Simulation summary

Crystal, Symmetry, Case, Theory, Result
orthorhombic tantalum niobium germanide TaNbGe, Pnma, "Si replacing Ge (Si_Ge), 1/8 substitution", DFT (PBEsol), "near-Fermi-level density of states (DOS, window half-width ≈ 0.4 eV) 0.394 states/eV per atom"
TiNb4WC4, P-1, -, r2SCAN meta-GGA, "near-Fermi-level density of states (DOS, window half-width ≈ 0.4 eV) 0.390 states/eV per atom"
tetragonal rubidium manganese selenide RbMnSe2, I-4m2, "neutral Se monovacancy (V_Se), 36-atom simulation cell", r2SCAN meta-GGA, "near-Fermi-level density of states (DOS, window half-width ≈ 0.4 eV) 0.411 states/eV per atom; spin polarization ratio near the Fermi energy 97.43 %; net μ_spin per cell 38 μ_B; maximum site-projected spin moment 4.227 μ_B"
tetragonal Sr2Pt4CuAl3 intermetallic, P-4m2, "Ga replacing Al (Ga_Al) (4-fold site), 1/12 substitution", HSE06 hybrid DFT, "near-Fermi-level density of states (DOS, window half-width ≈ 0.4 eV) 0.377 states/eV per atom"
orthorhombic zirconium gallium oxide Zr3GaO, Cmcm, "neutral Ga antisite on the Zr site (Ga_Zr) (15-fold site), 30-atom simulation cell", BEEF-vdW, "near-Fermi-level density of states (DOS, window half-width ≈ 0.4 eV) 0.599 states/eV per atom"
anti-CdI2-type dititanium oxide, -, "B replacing O (B_O), 1/9 substitution", r2SCAN meta-GGA, "near-Fermi-level density of states (DOS, window half-width ≈ 0.4 eV) 0.460 states/eV per atom"
tetragonal CaYPt2 intermetallic, P4/mmm, "neutral Y antisite on the Pt site (Y_Pt), 32-atom simulation cell", HSE06 hybrid DFT, "near-Fermi-level density of states (DOS, window half-width ≈ 0.4 eV) 0.415 states/eV per atom"
monoclinic Sc6SbSe5, C2/m, -, BEEF-vdW, "near-Fermi-level density of states (DOS, window half-width ≈ 0.4 eV) 0.620 states/eV per atom"
trigonal Ta5W2CN6, P3m1, "Nb replacing Ta (Nb_Ta) (site 3 of 5), doped with 6.67% niobium", BEEF-vdW, "near-Fermi-level density of states (DOS, window half-width ≈ 0.4 eV) 0.311 states/eV per atom"
Pt3Cu5, R-3m, "Co substituting for Pt, 1 in 12", r2SCAN meta-GGA, "near-Fermi-level density of states (DOS, window half-width ≈ 0.4 eV) 0.472 states/eV per atom; spin polarization ratio near the Fermi energy -5.58 %; maximum site-projected spin moment 1.999 μ_B"
orthorhombic ZrVNi intermetallic, Amm2, -, HSE06 hybrid DFT, "near-Fermi-level density of states (DOS, window half-width ≈ 0.4 eV) 0.791 states/eV per atom"
monoclinic yttrium gallium tin germanide Y4Ga2SnGe3, Cm, -, r2SCAN meta-GGA, "near-Fermi-level density of states (DOS, window half-width ≈ 0.4 eV) 0.447 states/eV per atom; GH 40.11 GPa; modulus of elasticity (Hill average) 102.3 GPa; Y2GaGe2–Y2GaSn2 mixing energy (Immm endmembers as reference) 18.50 meV/atom; Poisson's ratio νH in the Hill approximation 0.276; longitudinal wave velocity of the polycrystalline aggregate 4.598 km/s"